Calculated properties

Within PBEsol on HSE06 geometries, the O-H pair (O$_\text{i}$–H$_\text{i}$) in β-Si$_3$N$_4$ (charge 0, spin 1/2, about C1 symmetry, nucleus: N with 3 Si at 1.75 to 1.77 Å, 2.16 Å from the atom with the most spin) (remark: this charge is never the stable one) is found to have an isotropic ¹⁴N hyperfine coupling a of 13.5 MHz, an axial ¹⁴N hyperfine coupling b (A∥ = a + 2b) of 17.2 MHz, a quadrupole coupling eQVzz/h of ¹⁴N of -0.42 MHz and a net spin on the atom (in its Voronoi cell) of 0.320 electrons.